First-principles data

We ran r2SCAN+rVV10 on La$_6$Se$_5$ (C2/m, No. 12) and found that its elastic constant (C11) is 105 GPa, its elastic constant (C12) is 37.3 GPa, its elastic constant (C13) is 52.4 GPa, its elastic constant (C22) is 103 GPa, its elastic constant (C23) is 49.7 GPa and its elastic constant (C33) is 89.2 GPa.

When Sr2Ca6Ir (Fm-3m) is calculated with r²SCAN, the elastic constant (C11) is 23.8 GPa, the elastic constant (C12) is 13.0 GPa and the elastic constant (C44) is 14.1 GPa.

We ran r²SCAN on CaRh$_2$Sn$_2$ (I4/mmm, No. 139) and found that its elastic constant (C11) is 130 GPa, its elastic constant (C12) is 76.1 GPa, its elastic constant (C13) is 67.8 GPa, its elastic constant (C33) is 142 GPa, its elastic constant (C44) is 31.2 GPa and its elastic constant (C66) is 52.5 GPa.

When K$_6$Pb$_2$O$_5$ (P$\bar{1}$, No. 2) is calculated with r²SCAN, the elastic constant (C24) is 1.4 GPa, the elastic constant (C25) is 0.9 GPa, the elastic constant (C26) is -2.3 GPa, the elastic constant (C34) is 0.3 GPa, the elastic constant (C35) is 1.3 GPa and the elastic constant (C36) is -2.1 GPa.

When Sc4CON2 (I4/mmm) is calculated with r²SCAN, the elastic constant (C11) is 397 GPa, the elastic constant (C12) is 97.9 GPa, the elastic constant (C13) is 98.8 GPa, the elastic constant (C33) is 370 GPa, the elastic constant (C44) is 162 GPa and the elastic constant (C66) is 168 GPa.

We ran r2SCAN+rVV10 on Ba(O2)F3 (P-1) and found that its elastic constant (C44) is 3.1 GPa, its elastic constant (C55) is 7.5 GPa, its elastic constant (C66) is 22.7 GPa, its elastic constant (C14) is 1.6 GPa, its elastic constant (C15) is 0.3 GPa and its elastic constant (C16) is -1.8 GPa.

When TcO$_2$ (technetium dioxide) (P2$_1$/c, No. 14) is calculated with r²SCAN, the elastic constant (C46) is -67.6 GPa.

When AgCo$_2$F$_{12}$ (P$\bar{1}$, No. 2) is calculated with r2SCAN+U+rVV10, the elastic constant (C24) is 4.0 GPa, the elastic constant (C25) is 0.2 GPa, the elastic constant (C26) is -0.2 GPa, the elastic constant (C34) is -2.3 GPa, the elastic constant (C35) is 3.9 GPa and the elastic constant (C36) is -3.8 GPa.